First-principles data

4H-SiC in P63mc, Nb on Si's site, 4H polytype, charge -1, spin 1, on the quasi-cubic site of Si, about C3v symmetry, nucleus: Si with 4 C at 1.83 to 1.90 Å, 3.13 Å from the atom with the most spin, mean of 6 alike by r2SCAN on HSE06 geometries (remark: the isotropic part lacks core polarization) -> isotropic ²⁹Si hyperfine coupling a -25.4 MHz, axial ²⁹Si hyperfine coupling b (A∥ = a + 2b) -1.15 MHz
NiSi2 in Fm-3m, W migration by the vacancy mechanism, on Ni's site, paired with a vacancy of Ni by r2SCAN -> Bader charge of W (in the lowest state) -0.29 e, magnetic moment of W (in the lowest state) 0 μB, relaxation volume (in the lowest state) 2.9 Å³, shortest W-Si distance (in the lowest state) 2.43 Å
La2Si2O7 glass, reaction La-O + H2S → La-SH + H-O of one molecule with one La-O bond, attack on the La of one LaO9 unit, at a 2.64 Å bond selected for a low-lying TS and product, leaving O shared by 3 La at 95° and 138° to that bond by PBE0-D3(BJ) on r2SCAN+rVV10 geometries (remark: the same calculation in r2SCAN+rVV10 missed its lab check on reaction energies; a learned potential made the glass; other bonds change too; the search is unsure in glasses with a metal; the attacked bond doesn't fully break) -> reaction energy (from the free gas and the empty glass, negative if favourable) -1.30 eV
hydroxyl-covered (111) facet of bixbyite-structured Y2O3 carrying 3.1 bridged OH groups per square nanometer, after taking up 1.0 HCl per square nanometer, 1.94 nm² slab cell by r2SCAN+rVV10 (remark: a rebuilt layer, which a real surface needn't reach) -> shift of the vacuum level from the unmodified surface (against the potential deep in the slab) 0.30 eV
TiTaN2 in I41/amd, Sn_N, ordered alloy by optB86b-vdW on r2SCAN geometries (remark: not checked against measurements) -> solution energy (against bulk Sn and N2) 10.73 eV
bare GaAs(110) following fluorine adsorption, 13.3 × 10¹⁴ cm⁻² F added, 1.35 nm² slab cell by HSE06//r2SCAN+rVV10 (remark: a rebuilt layer, which a real surface needn't reach; r2SCAN+rVV10 missed its lab check on level shifts) -> highest occupied level of the slab's upper half (relative to vacuum) -7.33 eV, lowest unoccupied level of the slab's upper half (relative to vacuum) -5.63 eV
gallium nitride (GaN), (Sn_Ga–v_N) defect complex, charge +1, spin 1/2, about C1 symmetry, nucleus: Ga with 4 N at 1.94 to 1.96 Å, 5.18 Å from the atom with the most spin by DD-PBE0 on HSE06 geometries (remark: the isotropic part lacks core polarization) -> isotropic ⁶⁹Ga hyperfine coupling a 50.5 MHz, axial ⁶⁹Ga hyperfine coupling b (A∥ = a + 2b) 3.42 MHz
amorphous In-Ga-Zn oxide (In:Ga:Zn = 2:3:1), In atom (with a share of the trapped electrons; neighbours O at 2.08, 2.22, 2.25 and 2.56 Å; nearest metal Ga at 2.68 Å; 5.34 Å from the defect) at interstitial H (charge -1; as a hydroxyl; nearest metals Ga at 2.6 Å, Ga at 2.6 Å, Ga at 2.8 Å, Ga at 3.4 Å and Zn at 3.4 Å) by HSE06 ΔSCF on r2SCAN geometries (remark: not checked against measurements; a learned potential made the glass; it may ionize in a larger cell; metals trap two of the electrons, and in HSE06 such forms are almost never as stable as charge +1; without the cell's charged background, about 0.2 eV higher per unit of positive charge) -> core-level In 3d binding-energy shift (relative to its element's mean in the defect-free film) -0.84 eV
amorphous In-Zn oxide (In:Zn = 1:5), Zn atom (neighbours O at 1.97, 1.98 and 2.01 Å; H at 1.58 Å; nearest metal Zn at 2.72 Å; 1.58 Å from the defect) at interstitial H (charge -1; as H on metal; nearest metals Zn at 1.6 Å, Zn at 1.8 Å, Zn at 2.2 Å, Zn at 3.3 Å and Zn at 3.3 Å) by HSE06 ΔSCF on r2SCAN geometries (remark: not checked against measurements; a learned potential made the glass; usually not the lowest form at this charge; includes a lasting rearrangement of the glass; without the cell's charged background, about 0.2 eV higher per unit of positive charge) -> core-level Zn 2p binding-energy shift (relative to its element's mean in the defect-free film) 0.05 eV
bare Ni(111), N atom (in NH2; bonded to 2 H, and to 2 Ni of the surface; one of 2 alike) of the adsorbed product of the step N2H4 → NH2* + NH2* (N2H4 dissociates at its N-N bond), coverage 1.20 per nm² by r2SCAN on r2SCAN+rVV10 geometries (remark: the product may have lower forms) -> Bader charge of N (ground state) -1.21 e, Bader charge of N (with the core hole, counting its charge) -1.21 e, adsorbate's gain of Bader electrons with the core hole (which overstates the charge transfer) 0.60
the reaction 7/2 [AlCl3]2(g) + ZrF4(g) + 21/2 H2(g) → ZrAl3(s) + 4 AlF(g) + 21 HCl(g) by optB88-vdW//rev-vdW-DF2 (remark: this method missed its lab check, putting depositions too far uphill) -> electronic reaction energy 31.63 eV, reaction free energy with each gas at 1 bar (200 °C) 24.18 eV, reaction free energy with each gas at 1 bar (300 °C) 22.67 eV, reaction free energy with each gas at 1 bar (400 °C) 21.19 eV
Si0.5Ge0.5(100) with every Si–Ge dimer saturated by OH (on Si) and H (on Ge), adjacent dimers in a row oppositely oriented, C atom (in C11H24N3Zr; bonded to 3 H and N; one of 6 alike) of reacted ZrCp(NMe2)3 (turned into C11H24N3Zr (with H from the slab, on O)), areal coverage of 0.82 per square nanometer by HSE06 ΔSCF on r2SCAN+rVV10 geometries (remark: its lab check passed, but had no case like this; one random arrangement of the alloy; other products may be lower) -> core-level C 1s binding energy (from the vacuum level of the adsorbate-free surface, calibrated to one measured line) 290.16 eV